When layered hexagonal (held flat) AlN with Mg on 8.33% of the cation sites and Ti on 8.33% of the cation sites (clamped to the wurtzite phase's (0001) plane at +1% biaxial strain, one quasi-random Al40Mg4Ti4N48 cell) is calculated with LDA (remark: the same calculation in HSE06 missed its lab check), the calculated energy gap (counting any defect levels) is 1.01 eV.